Simulation summary

- sodium lead uranium oxide (Na2PbUO6) (#146): DFT (r2SCAN) non-SOC r2SCAN band gap 1.95 eV
- LaYNi2 (Amm2): DFT (r2SCAN) (remark: metallic, and in good metals electrons carry most of the heat) B/G ratio 3.47, longitudinal acoustic velocity 3.71 km s⁻¹, transverse elastic wave velocity vt 1.69 km s⁻¹, mean sound velocity vm 1.91 km s⁻¹, θD 205 K, κ_min 0.51 W/m-K
- BiIrS2 (R-3m): DFT (r2SCAN) bare plasma frequency ωpl 4.65 eV, rms electron group velocity at EF 11.1 ×10⁵ m/s, resistivity–mean free path product (ρλ) 25.7 ×10⁻¹⁶ Ω m², ħω_p,min 0.54 eV, max. plasma freq. 5.68 eV, electrical resistivity times electron mean free path (ρ·λ) for transport along the best axis 17.2 ×10⁻¹⁶ Ω m²
- SrB2Se4 (#9): DFT (r2SCAN) mean Sr Bader volume 21.7 Å³, mean B Bader volume 7.0 Å³, mean Se Bader volume 32.4 Å³
- dysprosium chromium boride (DyCrB4) (#55): DFT (r2SCAN) largest local spin moment inside an atomic sphere, neglecting 4f moments 1.64 μ_B, min E(other magnetic orders) − min E(altermagnetic orders) -203 meV per magnetic atom
- intermetallic V4W2Al3 (#2): DFT (r2SCAN) interband imaginary permittivity ε″ at 3 eV 20, interband imaginary permittivity ε″ at 5 eV 11
- intermetallic Zr3Mn7Fe2 (#166): DFT (r2SCAN) volume 15.3 Å³/atom
- Ac3Al4Sn2 (C2/m): DFT (r2SCAN) mean Ac Bader volume 29.1 Å³, mean Al Bader volume 22.9 Å³, mean Sn Bader volume 39.9 Å³